Simulation summary

ordered Cd0.75Hg0.25S0.5Te0.5 (P3m1, #156), (11-20) face, 10.9 Å slab by PBEsol -> ionization potential 5.24 eV